DFT results

r2SCAN+rVV10 predicts that C₉H₁₅N₃O (P-1) has an E_f of -0.2 eV/atom.